Calculated properties

compound	space group	case	method	remark	result
Si	Fd3̄m, no. 227	substitutional Au on the Si site at the 90° Shockley partial dislocation, Burgers vector 1/6⟨112⟩, line along ⟨110⟩, glide plane (111), core structure: glide set, with the double-period reconstruction, one defect per 15.4 Å of line	HSE06 on r²SCAN geometries	not checked against measurements	most stable charge state (at the core, Fermi level at mid-gap) -1 e; most stable charge state (in the bulk, Fermi level at mid-gap) 0.00 e; transition level above the bulk valence band (+1/0, at the core) 0.20 eV; transition level above the bulk valence band (0/-1, at the core) 0.28 eV; transition level above the bulk valence band (+1/0, in the bulk) 0.26 eV; transition level above the bulk valence band (0/-1, in the bulk) 0.67 eV
additional lead atom in the amorphous InGaZnO₄ matrix	-	EF at midgap	DD-PBE0 on r²SCAN geometries	not checked against measurements; a learned potential made the glass	most stable charge state 2 e
one additional Ca atom in an amorphous SiOₓ network with x = 1.5	-	EF at midgap	r2SCAN meta-GGA	not checked against measurements; the glass is a bond-switching model	most stable charge state 1 e
added Co atom in a-SiOCN (11% H)	-	EF at midgap	HSE06 on r²SCAN geometries	not checked against measurements; the glass is a bond-switching model	most stable charge state 0.00 e
additional scandium atom in the amorphous Al₂O₃ matrix	-	EF at midgap	PBEsol on r²SCAN geometries	not checked against measurements; a learned potential made the glass	most stable charge state 3 e
additional aluminum atom in the amorphous Al₃O₃N matrix	-	EF at midgap	r²SCAN+rVV10 on r²SCAN geometries	not checked against measurements; a learned potential made the glass	most stable charge state 3 e
an extra Na atom in organosilicate glass (SiCOH) with one methyl group to three Si	-	Fermi level at mid-gap	PBEsol on r²SCAN geometries	not checked against measurements; the glass is a bond-switching model	most stable charge state 1 e
one additional In atom in an amorphous SiOₓ network with x = 1.5	-	EF at midgap	PBEsol on r²SCAN geometries	not checked against measurements; the glass is a bond-switching model	most stable charge state 1 e
an extra Sn atom in amorphous sp²-bonded BN	-	Fermi level at mid-gap	r²SCAN+rVV10 on r²SCAN geometries	not checked against measurements; the glass is a bond-switching model; no lower charge was tried; the guest binds to a flaw of the glass in some cells; an electronic state is unsure	most stable charge state 0.00 e
an extra Co atom in hydrogenated amorphous silicon carbonitride (SiCN:H) with 39% H	-	Fermi level at mid-gap	PBEsol on r²SCAN geometries	not checked against measurements; the glass is a bond-switching model; this method may prefer other sites	most stable charge state 0.00 e
interstitial molybdenum impurity in amorphous hydrogenated silicon-rich nitride (SiN:H, 13% H)	-	EF at midgap	PBEsol on r²SCAN geometries	not checked against measurements; the glass is a bond-switching model; no lower charge was tried	most stable charge state 0.00 e
added Ga atom in a-SiBCN (8% H)	-	EF at midgap	r2SCAN meta-GGA	not checked against measurements; the glass is a bond-switching model; the guest binds to a flaw of the glass in some cells	most stable charge state 1 e
SiC	P6₃mc, no. 186	As substituting for Si at the C-core basal-plane 90° Shockley partial, 4H polytype, Burgers vector 1/3⟨1-100⟩, line along ⟨11-20⟩, glide plane (0001), core structure: glide set, with the double-period reconstruction, one defect per 12.3 Å of line	HSE06 on r²SCAN geometries	not checked against measurements	most stable charge state (at the core, Fermi level at mid-gap) 1 e; most stable charge state (in the bulk, Fermi level at mid-gap) 1 e; transition level above the bulk valence band (+1/-1, at the core) 2.38 eV
interstitial Rb atom in amorphous hydrogenated silicon nitride, a-SiN:H, containing 20 at.% H	-	EF at midgap	HSE06 on r²SCAN geometries	not checked against measurements; the glass is a bond-switching model; the guest binds to a flaw of the glass in some cells	most stable charge state 1 e
interstitial Sc atom in amorphous hydrogenated silicon carbonitride, a-SiCN:H, containing 39 at.% H	-	EF at midgap	PBEsol on r²SCAN geometries	not checked against measurements; the glass is a bond-switching model	most stable charge state 1 e
an extra Mg atom in organosilicate glass (SiCOH) with two methyl groups to three Si	-	Fermi level at mid-gap	HSE06 on r²SCAN geometries	not checked against measurements; the glass is a bond-switching model	most stable charge state 2 e
single extra K atom in B- and P-containing silicate glass (BPSG) with 3 B and 2 P per 14 Si	-	EF at midgap	HSE06 on r²SCAN geometries	not checked against measurements; the glass is a bond-switching model	most stable charge state 1 e
GaAs	F4̄3m, no. 216	S substituting for As at the Ga core of the Lomer edge dislocation, Burgers vector 1/2⟨110⟩, line along ⟨110⟩, glide plane (001), core structure: 5/7 ring, one defect per 16.0 Å of line	HSE06 on r²SCAN geometries	not checked against measurements; the crystal between the cell's cores is strongly sheared	most stable charge state (at the core, Fermi level 47% of the way up the gap) 1 e; most stable charge state (in the bulk, Fermi level 47% of the way up the gap) 1 e
additional copper atom in the amorphous Al₃O₃N matrix	-	EF at midgap	HSE06 on r²SCAN geometries	not checked against measurements; a learned potential made the glass	most stable charge state 1 e
additional zinc atom in the amorphous MgAl₂O₄ matrix	-	EF at midgap	r²SCAN+rVV10 on r²SCAN geometries	not checked against measurements; a learned potential made the glass	most stable charge state 2 e
interstitial Ir atom in amorphous hydrogenated silicon carbonitride, a-SiCN:H, containing 39 at.% H	-	EF at midgap	r²SCAN+rVV10 on r²SCAN geometries	not checked against measurements; the glass is a bond-switching model	most stable charge state 0.00 e
additional lithium atom in the amorphous Si₃N₄ matrix	-	EF at midgap	r2SCAN meta-GGA	not checked against measurements; a learned potential made the glass; the guest binds to a flaw of the glass in some cells	most stable charge state 1 e
additional rhodium atom in the amorphous HfSiO₄ matrix	-	EF at midgap	r²SCAN+rVV10 on r²SCAN geometries	not checked against measurements; a learned potential made the glass	most stable charge state 1 e
an extra K atom in amorphous Zr2Al2O7	-	Fermi level at mid-gap	PBEsol on r²SCAN geometries	not checked against measurements; a learned potential made the glass	most stable charge state 1 e